Computed values

With GGA-PBEsol, we obtain for hexagonal close-packed Rh (at 1.5 gigapascals) a calculated band gap of 0.00 eV. Experimentally, Rh (Fm-3m) at ambient pressure has a band gap of 0 eV (a metal, no gap). Calculations on monoclinic La$_{5}$YO$_{9}$ (lanthanum yttrium oxide) in Cm (-1.2% (010) biaxial strain) with GGA-PBEsol yield a calculated band gap of 3.74 eV. With GGA-PBE, we obtain for orthorhombic Ni-Ag compound NiAg$_{2}$ in Immm a calculated band gap of 0.00 eV. With SCAN, we obtain for monoclinic In$_{4}$SiO$_{8}$ in C2/m (at 4.5 gigapascals) a calculated band gap of 1.80 eV. With RPBE, we obtain for fluorite-type CoSi$_{2}$ in Fm-3m (-2% (001) biaxial strain) a calculated band gap of 0.00 eV. With HSE06@PBE, we obtain for matlockite-type BiOBr a calculated band gap of 3.07 eV. Experiment gives it a band gap of 2.77 eV. With r²SCAN, we obtain for TaTiRe2 in P2/m (-1.5% biaxial strain in the (001) plane) a calculated band gap of 0.00 eV. With HSE06@PBE, we obtain for Ga5Al3N8 in P1 a calculated band gap of 4.02 eV.